compound, system, functional, remark, ⁶⁷Zn C_Q [MHz], quadrupole asymmetry parameter η
a-InGaZnO₄ (cooling rate 3 K/ps), "Zn atom (neighbours O at 1.93, 1.99, 2.02 and 2.03 Å; nearest metal Zn at 3.03 Å; 2.16 Å from the defect) at an O vacancy (charge +2; the missing O was bonded to 2 Ga and 2 Zn; nearest metals Ga at 2.1 Å, Zn at 2.2 Å, Zn at 2.3 Å, Ga at 2.3 Å and In at 3.4 Å)", HSE06 on r2SCAN geometries, such values missed their lab check; a learned potential made the glass, 23.8, 0.32